Calculated properties

triclinic Ge4Se3S (P-1), S-site N (N(S)), an ordered alloy / DD-RSH-CAM (remark: this charge state isn't settled) / distance from the N atom to its nearest neighbour, Ge (charge +1): 1.88 Å / displacement of the N atom from the lattice site (charge +1): 0.41 Å